When R8 Si in R-3 (+1% uniaxial strain along [0001]) is calculated with WC, the computed bandgap is 0.00 eV. Experiment gives unstrained Si (diamond-type) a band gap of 1.1 eV (indirect).

When orthorhombic Mo₃WNb in #42 is calculated with MACE-MPA-0 (machine-learned potential), the cell volume per atom is 16.2 Å³ per atom.

We ran DFT (PBEsol) on an ultrathin sheet of CrSbS₃ (-1.2% biaxial strain in its plane) and found that its magnetic moment per atom is 0.60 Bohr magnetons per atom.

We ran DFT (PBE) on rhombohedral AlScN₂ in #166 and found that its cell volume per atom is 10.0 Å³ per atom.

When trigonal Mn₆Fe₃GeSi₂ in #164 (-0.75% biaxial strain in the (0001) plane) is calculated with WC, the electronic density of states near the Fermi level (within about 0.4 eV) is 0.923 states/eV per atom, the spin polarization near E_F is 18.89 % and the largest local spin magnetic moment μ_spin is 2.081 Bohr magnetons.

We ran DFT (PBE) on rhombohedral InLiO₂ in #166 (remark: doubtful) and found that its harmonic average of the effective mass of holes over crystal directions is 1.166 m0.

When rhombohedral Ti₂BiLiO₆ in #146 (-1% biaxial strain in the (0001) plane) is calculated with r2SCAN meta-GGA, the E_strained − E_unstrained is 2.021 meV per atom and the mean biaxial stress (tension positive) is -2.865 GPa.

We ran r2SCAN meta-GGA on tetragonal WZrK₂S₆ in #123 and found that its computed bandgap is 0.00 eV.